Relaxed structures from a DFT study of a free-standing (101) film of 6 cation layers cut from tetragonal (P42/nmc) ZrO2; indexed on a 3.6 × 3.6 × 5.2 Å cell, with 2 H2O taken up on each face, doped with 1 Si for Zr per 45 Å² cell

They can include metastable forms, forms that only their symmetry keeps from distorting, and reference structures, such as a clean host or a free molecule. Many lattices were held, and may come from another functional. Learned potentials proposed many of the starting structures, and made any amorphous part.

A film (8 H, 52 O, 1 Si and 23 Zr atoms), relaxed in r2SCAN+rVV10:
84
Lattice="7.1895 0 0 3.5947 6.3247 0 0 0 34.1" pbc="T T F"
H 1.786 2.418 7.024
H 5.381 2.368 7.036
O 1.787 1.528 7.384
O 5.382 1.496 7.436
H 3.624 0.167 7.651
H 7.141 0.167 7.652
O 3.605 6.284 8.595
O 7.159 6.284 8.594
O 5.382 3.694 9.027
O 8.976 3.705 8.998
Zr 1.787 1.405 9.383
Zr 5.382 1.414 9.445
Zr 3.582 4.454 9.699
Zr 7.181 4.455 9.699
O 3.573 2.2 10.121
O 7.191 2.201 10.122
O 5.383 5.889 10.486
O 8.977 5.879 10.485
O 3.581 4.375 11.698
O 7.183 4.375 11.699
O 5.383 1.688 12.019
O 1.787 1.676 12.064
Zr 5.384 5.737 12.545
Zr 3.585 2.491 12.634
Zr 7.18 2.492 12.629
Zr 8.977 5.717 12.553
O 3.593 0.219 13.168
O 7.173 0.216 13.175
O 5.38 3.854 13.479
O 8.98 3.856 13.499
O 3.59 2.37 14.677
O 7.175 2.371 14.669
O 5.385 5.99 14.973
O 8.976 5.984 14.991
Zr 5.383 3.682 15.527
Zr 3.586 0.493 15.59
Zr 7.18 0.496 15.577
Zr 8.98 3.691 15.567
O 3.599 4.532 16.151
O 7.169 4.522 16.155
O 1.782 1.802 16.453
O 5.389 1.816 16.455
O 3.602 0.341 17.64
O 7.162 0.347 17.644
O 8.988 3.978 17.932
O 5.376 3.918 17.954
Zr 1.779 1.613 18.512
Zr 5.402 1.67 18.513
Zr 3.609 4.796 18.547
Zr 7.16 4.781 18.555
O 3.561 2.487 19.123
O 7.211 2.513 19.094
O 5.383 6.104 19.408
O 8.975 6.063 19.407
O 3.746 4.628 20.637
O 7.001 4.621 20.626
O 1.773 1.801 20.931
O 5.413 1.97 20.853
Zr 3.568 2.719 21.411
Zr 8.973 5.949 21.402
Zr 7.218 2.742 21.584
Zr 5.424 5.931 21.583
O 7.083 0.411 22.134
O 3.698 0.469 22.083
O 8.904 4.106 22.202
O 5.505 3.973 22.68
O 3.221 2.59 23.373
O 7.636 2.44 23.569
O 1.858 0.16 23.752
O 8.901 5.934 24.172
Si 5.305 3.783 24.332
Zr 9.039 3.825 24.281
Zr 7.153 0.575 24.414
Zr 3.625 0.908 24.493
O 5.309 2.182 24.729
O 3.941 4.624 24.755
O 6.732 4.318 25.055
O 2.335 2.379 25.71
H 6.715 5.049 25.763
H 1.617 1.943 26.223
O 3.542 0.049 26.37
O 7.419 0.919 26.377
H 6.719 1.213 26.965
H 3.009 0.42 27.076

A film (8 H, 52 O, 1 Si and 23 Zr atoms), relaxed in r2SCAN+rVV10:
84
Lattice="7.1895 0 0 3.5947 6.3247 0 0 0 33.8" pbc="T T F"
H 1.826 2.437 6.979
H 5.422 2.391 6.979
O 1.823 1.547 7.338
O 5.417 1.518 7.378
H 3.65 0.189 7.599
H 7.188 0.19 7.599
O 3.641 6.306 8.542
O 7.197 6.305 8.542
O 9.015 3.725 8.95
O 5.421 3.715 8.968
Zr 1.825 1.423 9.339
Zr 5.42 1.435 9.386
Zr 3.624 4.475 9.645
Zr 7.218 4.476 9.646
O 3.613 2.221 10.071
O 7.227 2.222 10.07
O 5.419 5.909 10.436
O 9.013 5.899 10.425
O 3.624 4.398 11.643
O 7.215 4.398 11.645
O 1.825 1.687 12.005
O 5.421 1.707 11.965
Zr 9.015 5.735 12.486
Zr 5.421 5.755 12.507
Zr 3.618 2.512 12.573
Zr 7.221 2.511 12.573
O 3.639 0.24 13.121
O 7.201 0.236 13.126
O 5.417 3.858 13.424
O 9.017 3.878 13.425
O 3.579 2.39 14.621
O 7.261 2.39 14.615
O 5.423 6.035 14.893
O 9.012 5.962 14.935
Zr 3.641 0.505 15.524
Zr 7.199 0.504 15.52
Zr 5.418 3.682 15.468
Zr 9.018 3.708 15.502
O 3.662 4.562 16.076
O 7.18 4.553 16.083
O 5.426 1.824 16.33
O 1.819 1.774 16.416
O 3.805 0.348 17.61
O 7.029 0.343 17.613
O 9.025 4.059 17.789
O 5.414 3.835 17.891
Zr 1.818 1.622 18.431
Zr 5.435 1.625 18.464
Zr 3.654 4.775 18.485
Zr 7.195 4.769 18.453
O 3.525 2.515 19.022
O 7.324 2.53 19.014
O 5.4 6.094 19.185
O 9.013 5.954 19.681
O 6.867 4.582 20.444
O 5.452 2.089 20.545
O 3.959 4.566 20.504
O 1.816 1.695 20.925
Zr 3.67 2.697 21.258
Zr 7.21 2.753 21.352
Zr 5.447 5.824 21.365
Si 8.948 5.89 21.356
O 3.967 0.372 21.863
O 6.735 0.264 21.991
O 8.897 4.315 21.954
O 5.544 3.884 22.369
O 3.352 2.642 23.256
O 7.589 2.391 23.35
O 5.432 6.273 23.557
O 8.696 5.901 24.147
Zr 8.909 3.852 24.178
Zr 6.952 0.516 24.261
Zr 3.54 0.898 24.308
Zr 5.342 3.813 24.336
O 3.62 4.769 24.761
O 5.351 1.887 24.857
O 7.094 4.164 25.234
O 2.377 2.355 25.504
H 1.647 1.928 26.017
H 6.947 5.335 26.064
O 7.635 0.829 26.201
O 3.212 0.014 26.315
H 2.302 0.143 26.641
H 6.986 1.172 26.821

A film (8 H, 52 O, 1 Si and 23 Zr atoms), relaxed in r2SCAN+rVV10:
84
Lattice="7.1895 0 0 3.5947 6.3247 0 0 0 34.2" pbc="T T F"
H 1.779 2.369 7.016
H 5.374 2.398 7.019
O 1.783 1.493 7.409
O 5.378 1.511 7.385
H 3.563 0.158 7.637
H 7.19 0.159 7.637
O 3.566 6.276 8.582
O 7.187 6.275 8.581
O 5.375 3.692 8.993
O 8.97 3.686 9.003
Zr 1.78 1.403 9.415
Zr 5.376 1.394 9.387
Zr 3.577 4.445 9.684
Zr 7.173 4.445 9.685
O 3.585 2.19 10.109
O 7.167 2.191 10.107
O 5.377 5.87 10.464
O 8.971 5.876 10.475
O 3.578 4.367 11.682
O 7.175 4.367 11.684
O 1.781 1.675 12.011
O 5.378 1.659 12.038
Zr 5.378 5.706 12.524
Zr 8.972 5.723 12.546
Zr 3.583 2.481 12.612
Zr 7.17 2.481 12.614
O 3.566 0.209 13.16
O 7.189 0.204 13.165
O 5.373 3.848 13.465
O 8.974 3.829 13.464
O 3.621 2.359 14.659
O 7.132 2.359 14.654
O 8.968 6.003 14.936
O 5.383 5.934 14.974
Zr 5.374 3.68 15.539
Zr 8.977 3.654 15.509
Zr 3.563 0.476 15.563
Zr 7.194 0.471 15.561
O 3.545 4.533 16.11
O 7.213 4.52 16.128
O 1.776 1.796 16.374
O 5.381 1.745 16.452
O 3.4 0.319 17.65
O 7.358 0.313 17.652
O 5.367 4.024 17.833
O 8.985 3.81 17.935
Zr 1.77 1.597 18.505
Zr 5.386 1.599 18.464
Zr 3.556 4.75 18.543
Zr 7.202 4.738 18.489
O 3.683 2.481 19.08
O 7.071 2.499 19.054
O 8.989 6.075 19.233
O 5.358 5.926 19.706
O 7.531 4.544 20.483
O 1.75 2.072 20.584
O 3.24 4.537 20.554
O 5.405 1.677 20.99
Zr 3.536 2.659 21.317
Zr 7.191 2.727 21.392
Zr 8.93 5.813 21.407
Si 5.448 5.878 21.379
O 3.255 0.356 21.817
O 0.483 0.258 22.036
O 5.494 4.302 21.983
O 8.872 3.855 22.414
O 3.871 2.634 23.338
O 6.832 2.417 23.425
O 8.951 6.236 23.605
Zr 5.469 3.849 24.186
O 5.767 5.876 24.169
Zr 0.322 0.546 24.304
Zr 9.134 3.823 24.355
Zr 3.734 0.879 24.505
O 3.621 4.786 24.816
O 1.895 1.903 24.868
O 7.331 4.12 25.357
O 4.889 2.421 25.612
H 7.298 4.887 26.001
H 5.633 1.963 26.083
O 6.855 0.833 26.195
O 3.938 0.064 26.379
H 6.385 0.123 26.641
H 3.899 0.582 27.184

A film (8 H, 52 O, 1 Si and 23 Zr atoms), relaxed in r2SCAN+rVV10:
84
Lattice="7.1895 0 0 3.5947 6.3247 0 0 0 33.9" pbc="T T F"
H 1.783 2.41 6.995
H 5.378 2.463 6.998
O 1.786 1.539 7.397
O 5.382 1.571 7.356
H 3.553 0.211 7.617
H 7.209 0.21 7.617
O 3.604 0.003 8.561
O 7.156 0.003 8.56
O 5.38 3.747 8.968
O 8.975 3.737 8.988
Zr 5.381 1.445 9.356
Zr 1.787 1.459 9.406
Zr 3.583 4.498 9.665
Zr 7.178 4.498 9.665
O 3.594 2.244 10.089
O 7.168 2.243 10.089
O 5.381 5.921 10.444
O 8.976 5.931 10.456
O 3.582 4.42 11.665
O 7.18 4.42 11.663
O 1.787 1.73 11.985
O 5.38 1.709 12.027
Zr 5.379 5.757 12.506
Zr 8.975 5.778 12.526
Zr 3.588 2.534 12.594
Zr 7.175 2.534 12.595
O 3.566 0.258 13.146
O 7.194 0.261 13.142
O 5.383 3.901 13.446
O 8.972 3.88 13.444
O 3.627 2.412 14.636
O 7.134 2.411 14.642
O 8.977 6.057 14.915
O 5.378 5.983 14.956
Zr 3.564 0.526 15.54
Zr 7.195 0.526 15.546
Zr 5.383 3.73 15.522
Zr 8.974 3.704 15.489
O 3.545 4.575 16.103
O 7.216 4.583 16.099
O 1.791 1.846 16.351
O 5.373 1.795 16.437
O 3.393 0.365 17.635
O 7.36 0.368 17.631
O 5.387 4.08 17.81
O 8.968 3.856 17.912
Zr 1.798 1.645 18.487
Zr 5.37 1.644 18.452
Zr 3.559 4.792 18.481
Zr 7.206 4.795 18.497
O 7.078 2.534 19.043
O 3.687 2.553 19.038
O 8.954 6.116 19.206
O 5.368 5.975 19.705
O 3.225 4.602 20.472
O 7.509 4.586 20.514
O 1.815 2.108 20.567
O 5.368 1.715 20.949
Zr 7.224 2.723 21.277
Zr 3.57 2.773 21.377
Zr 8.982 5.843 21.384
Si 5.321 5.912 21.383
O 0.338 0.395 21.897
O 3.121 0.281 21.997
O 5.267 4.332 21.972
O 9.077 3.901 22.391
O 6.891 2.657 23.274
O 3.94 2.429 23.384
O 8.988 6.278 23.583
O 5.101 5.919 24.13
Zr 5.295 3.867 24.198
Zr 3.327 0.555 24.309
Zr 7.106 0.903 24.291
Zr 8.918 3.854 24.367
O 7.184 4.771 24.833
O 1.703 1.923 24.853
O 3.478 4.256 25.249
O 5.897 2.303 25.504
H 5.227 1.855 26.073
H 3.579 5.4 26.114
O 3.885 0.803 26.244
O 7.067 0.078 26.401
H 4.2 0.059 26.762
H 0.644 0.371 26.905

A film (8 H, 52 O, 1 Si and 23 Zr atoms), relaxed in r2SCAN+rVV10:
84
Lattice="7.1895 0 0 3.5947 6.3247 0 0 0 33.9" pbc="T T F"
H 1.828 2.44 7.016
H 5.424 2.382 7.019
O 1.828 1.548 7.371
O 5.423 1.511 7.422
H 3.665 0.185 7.638
H 7.184 0.187 7.638
O 3.65 6.303 8.581
O 7.197 6.301 8.58
O 5.425 3.711 9.01
O 9.02 3.723 8.986
Zr 1.831 1.419 9.37
Zr 5.425 1.434 9.432
Zr 3.627 4.473 9.684
Zr 7.222 4.472 9.685
O 3.615 2.219 10.109
O 7.234 2.22 10.108
O 5.424 5.907 10.475
O 9.018 5.895 10.465
O 3.63 4.395 11.682
O 7.22 4.396 11.685
O 1.829 1.684 12.048
O 5.425 1.706 11.999
Zr 9.019 5.732 12.526
Zr 5.426 5.753 12.544
Zr 3.623 2.509 12.612
Zr 7.226 2.509 12.613
O 3.645 0.238 13.16
O 7.205 0.233 13.165
O 5.422 3.855 13.462
O 9.023 3.875 13.464
O 3.586 2.387 14.659
O 7.265 2.387 14.654
O 5.429 6.031 14.931
O 9.016 5.959 14.973
Zr 5.421 3.68 15.506
Zr 9.024 3.706 15.54
Zr 3.645 0.503 15.561
Zr 7.204 0.498 15.558
O 7.185 4.549 16.125
O 3.665 4.56 16.11
O 1.826 1.77 16.45
O 5.431 1.822 16.37
O 3.808 0.345 17.648
O 7.038 0.339 17.65
O 9.031 4.051 17.828
O 5.416 3.834 17.932
Zr 1.823 1.621 18.463
Zr 5.439 1.624 18.5
Zr 3.656 4.775 18.538
Zr 7.199 4.764 18.486
O 3.527 2.51 19.07
O 7.328 2.524 19.05
O 5.407 6.097 19.228
O 9.035 5.95 19.706
O 6.872 4.571 20.478
O 5.456 2.094 20.581
O 3.971 4.561 20.552
O 1.812 1.697 20.977
Zr 3.671 2.684 21.308
Zr 7.21 2.749 21.387
Zr 5.47 5.834 21.405
Si 8.949 5.897 21.379
O 3.958 0.372 21.843
O 6.723 0.281 22.032
O 8.908 4.32 21.98
O 5.548 3.884 22.413
O 3.359 2.657 23.322
O 7.584 2.42 23.404
O 5.433 6.267 23.599
Zr 8.939 3.849 24.182
O 8.658 5.881 24.193
Zr 6.926 0.534 24.298
Zr 5.281 3.827 24.354
Zr 3.508 0.892 24.476
O 3.606 4.791 24.808
O 5.338 1.907 24.872
O 7.09 4.089 25.354
O 2.341 2.404 25.575
H 7.061 4.923 25.938
H 1.596 1.964 26.061
O 7.541 0.915 26.22
O 3.238 0.034 26.312
H 6.879 1.364 26.755
H 2.5 0.268 26.884

A film (8 H, 52 O, 1 Si and 23 Zr atoms), relaxed in r2SCAN+rVV10:
84
Lattice="7.1895 0 0 3.5947 6.3247 0 0 0 33.9" pbc="T T F"
H 1.789 2.367 6.986
H 5.393 2.373 6.987
O 1.771 1.485 7.364
O 5.409 1.489 7.361
H 3.592 0.148 7.602
H 7.193 0.139 7.602
O 3.59 6.252 8.545
O 7.189 6.27 8.547
O 5.383 3.673 8.963
O 8.99 3.671 8.965
Zr 1.79 1.381 9.369
Zr 5.394 1.381 9.364
Zr 7.186 4.428 9.644
Zr 3.591 4.433 9.657
O 3.593 2.186 10.054
O 7.186 2.163 10.097
O 5.391 5.852 10.433
O 8.984 5.853 10.433
O 7.187 4.355 11.617
O 3.592 4.339 11.687
O 1.846 1.656 11.983
O 5.338 1.655 11.986
Zr 3.592 2.471 12.513
Zr 5.396 5.703 12.499
Zr 8.979 5.704 12.498
Zr 7.187 2.429 12.623
O 7.187 0.267 12.777
O 3.592 0.127 13.31
O 5.571 3.835 13.463
O 8.803 3.835 13.462
O 3.592 2.465 14.501
O 7.187 2.037 14.796
O 5.018 6.063 14.943
O 9.356 6.063 14.943
Si 7.187 0.471 15.458
Zr 3.593 0.563 15.515
Zr 5.346 3.673 15.493
Zr 9.029 3.673 15.492
O 7.187 4.655 15.852
O 3.593 4.309 16.272
O 2.114 1.842 16.371
O 5.071 1.842 16.371
O 7.187 0.44 17.143
O 3.593 0.288 17.632
O 5.481 3.909 17.816
O 8.895 3.909 17.815
Zr 1.817 1.651 18.36
Zr 5.369 1.651 18.36
Zr 3.593 4.791 18.361
Zr 7.188 4.762 18.43
O 3.593 2.561 18.943
O 7.188 2.372 19.032
O 5.21 6.087 19.231
O 9.165 6.087 19.232
O 7.188 4.638 20.436
O 3.593 4.585 20.497
O 1.837 1.882 20.773
O 5.35 1.883 20.773
Zr 5.369 5.952 21.3
Zr 9.007 5.952 21.3
Zr 3.593 2.742 21.386
Zr 7.188 2.692 21.387
O 7.188 0.479 21.838
O 3.593 0.39 21.96
O 5.427 4.06 22.229
O 8.948 4.06 22.229
O 3.593 2.574 23.45
O 7.188 2.536 23.45
O 5.353 6.237 23.799
O 9.024 6.237 23.798
Zr 5.394 3.981 24.231
Zr 8.983 3.981 24.231
Zr 3.594 0.682 24.407
Zr 7.188 0.716 24.611
O 3.593 4.72 24.947
O 7.188 4.762 24.879
O 1.724 2.162 25.342
O 5.462 2.162 25.342
H 1.932 1.939 26.261
H 5.255 1.938 26.261
O 3.594 0.666 26.431
O 7.189 0.539 26.599
H 3.592 5.956 26.914
H 7.186 6.151 26.895

A film (8 H, 52 O, 1 Si and 23 Zr atoms), relaxed in r2SCAN+rVV10:
84
Lattice="7.1895 0 0 3.5947 6.3247 0 0 0 34.1" pbc="T T F"
H 1.789 2.502 6.985
H 5.379 2.318 7.068
O 1.792 1.604 7.327
O 5.384 1.473 7.523
H 3.77 0.182 7.696
H 6.997 0.183 7.696
O 3.634 6.295 8.612
O 7.132 6.293 8.612
O 8.98 3.752 9.022
O 5.384 3.696 9.06
Zr 1.791 1.439 9.31
Zr 5.386 1.457 9.549
Zr 3.603 4.475 9.735
Zr 7.166 4.474 9.734
O 3.547 2.227 10.134
O 7.223 2.228 10.132
O 5.383 5.939 10.454
O 8.979 5.879 10.543
O 3.737 4.391 11.743
O 7.032 4.391 11.742
O 5.385 1.818 12.011
O 1.79 1.623 12.099
Zr 5.385 5.8 12.503
Zr 8.98 5.732 12.585
Zr 3.556 2.5 12.689
Zr 7.213 2.502 12.691
O 3.651 0.249 13.18
O 7.119 0.249 13.182
O 8.979 3.869 13.389
O 5.387 3.873 13.768
O 3.303 2.313 14.671
O 7.469 2.314 14.673
O 5.386 6.115 14.886
O 8.98 5.811 15.105
Si 5.386 4.475 15.296
Zr 8.982 3.578 15.54
Zr 3.682 0.566 15.663
Zr 7.089 0.566 15.662
O 3.925 4.469 16.044
O 6.847 4.47 16.045
O 5.386 1.705 16.41
O 1.793 1.755 16.573
O 3.597 0.265 17.677
O 7.177 0.265 17.676
O 8.981 4.088 17.702
O 5.386 3.825 18.239
Zr 5.386 1.654 18.464
Zr 1.792 1.528 18.581
Zr 3.594 4.708 18.603
Zr 7.177 4.708 18.603
O 3.52 2.455 19.11
O 7.253 2.454 19.109
O 5.386 6.029 19.485
O 8.982 6.071 19.453
O 3.555 4.565 20.65
O 7.219 4.565 20.649
O 5.387 1.906 20.934
O 1.792 1.867 20.995
Zr 5.388 5.945 21.54
Zr 8.982 5.931 21.466
Zr 3.594 2.694 21.595
Zr 7.18 2.694 21.594
O 3.601 0.421 22.096
O 7.174 0.42 22.099
O 5.387 4.054 22.434
O 8.981 4.056 22.45
O 3.603 2.544 23.654
O 7.17 2.544 23.654
O 5.389 6.233 23.999
O 8.982 6.227 24.049
Zr 5.389 3.969 24.439
Zr 8.984 3.987 24.44
Zr 3.591 0.696 24.732
Zr 7.185 0.694 24.727
O 3.599 4.732 25.127
O 7.178 4.73 25.129
O 1.794 2.147 25.536
O 5.385 2.147 25.553
H 1.79 1.941 26.481
H 5.391 1.946 26.498
O 3.578 0.593 26.735
O 7.195 0.596 26.732
H 3.598 6.041 27.115
H 7.174 6.036 27.115
